First-principles data

Within r2SCAN meta-GGA, CaSO4 in F-43m (+2% uniaxial strain along [111]) (remark: doubtful) is found to have a harmonic average of the effective mass of holes over crystal directions of 4.046 m0. GaLu3O6 in Cm, monoclinic was studied in DFT (PBE) (remark: doubtful), where its harmonic average of the effective mass of holes over crystal directions equals 1.153 m0. Within DFT (PBEsol), ordered Sn0.5Ge0.25Si0.25O2 in Cmm2, orthorhombic is found to have a harmonic average of the effective mass of holes over crystal directions of 1.474 m0, an arithmetic mean of the Voigt and Reuss shear moduli of 116.6 GPa, a modulus of elasticity (Hill average) of 296.9 GPa, a Poisson's ratio (Voigt–Reuss–Hill average) of 0.273 and a longitudinal wave speed cL in a polycrystal of 7.734 km s⁻¹. GeHf2O6 in C2, monoclinic was studied in mBJ (remark: doubtful), where its harmonic average of the effective mass of holes over crystal directions equals 5.334 m0. Within LAK, ordered Si0.5Ge2.5N4 in I-4, tetragonal ((001) biaxial strain, ε = -0.75%) (remark: doubtful) is found to have a harmonic average of the effective mass of holes over crystal directions of 1.515 m0. Sb3AsSe3 in R3m, rhombohedral (under uniaxial strain of +2.4% in the [1-100] direction) was studied in r2SCAN+rVV10 (remark: doubtful), where its harmonic average of the effective mass of holes over crystal directions equals 0.970 m0. ordered Sc0.25Al0.75N in P3m1, trigonal (at p = 8 GPa) was studied in DFT-LDA, where its harmonic average of the effective mass of holes over crystal directions equals 1.261 m0. ordered ZrBr2.5Cl1.5 in P1, triclinic ((010) biaxial strain, ε = +1.2%) was studied in PBE+D3(BJ) (remark: doubtful), where its harmonic average of the effective mass of holes over crystal directions equals 1.700 m0. Sc2InY2N5 in R-3m, rhombohedral was studied in LAK, where its harmonic average of the effective mass of holes over crystal directions equals 0.456 m0. BaPbSn2O6 in I4mm, tetragonal was studied in DFT-LDA (remark: doubtful), where its harmonic average of the effective mass of holes over crystal directions equals 1.193 m0. WMo3S6Te2 in Imm2 (-1.5% biaxial strain in the (010) plane) was studied in rev-vdW-DF2 (remark: doubtful: the gap is so narrow that the bands may be inverted), where its harmonic average of the effective mass of holes over crystal directions equals 1.669 m0. A 2D sheet of HfZrSeS3O2 (in-plane strain: +1%, biaxial) was studied in DFT (PBEsol), where its harmonic average of the effective mass of holes over crystal directions equals 0.370 m0, its strain energy equals 1.790 meV/atom and its mean in-plane 2D stress (positive = tensile) equals 1.294 N/m.